At the r2SCAN+rVV10 level, V_S[0] in CdGa4As4S (R3m) (sulfur-rich environment) shows a formation energy E_f of 2.78 eV.
According to r2SCAN, LaZn3Ge (I4mm) has a crystal density of 7.03 g/cm^3, a cohesive energy of 2.98 eV atom⁻¹ and a density of states at the Fermi level of 0.257 per eV per atom.